a 2-atom Sb cluster on bare RuO2(110), lowest heaped or upright form / GGA-PBEsol (remark: the slab's magnetism may be an artefact) / d_min(Sb-Sb) in the cluster 2.57 Å / minimum distance to surface O atoms 2.09 Å / total Bader charge of the cluster 0.65 e / net spin magnetization of the cluster by Hirshfeld partitioning 0.6 μ_B / cluster–substrate binding energy excluding the relaxation of the detached cluster (positive = bound) 1.27 eV
Sb_2 on clean MgO(100), most stable of the structures adsorbed flat / r2SCAN+rVV10 (remark: the flat form isn't level) / d_min(Sb-Sb) in the cluster 2.53 Å / minimum distance to surface O atoms 2.33 Å / total Bader charge of the cluster -0.15 e / net spin magnetization of the cluster by Hirshfeld partitioning 0.0 μ_B / cluster–substrate binding energy excluding the relaxation of the detached cluster (positive = bound) 0.75 eV
Sb_4/H:Si(100)-(2×1), each dimer atom singly H-capped, lowest-energy non-flat-lying structure / r2SCAN+rVV10 / d_min(Sb-Sb) in the cluster 2.82 Å / minimum distance to surface H atoms 3.05 Å / total Bader charge of the cluster 0.07 e / net spin magnetization of the cluster by Hirshfeld partitioning 0.0 μ_B / cluster–substrate binding energy excluding the relaxation of the detached cluster (positive = bound) 0.41 eV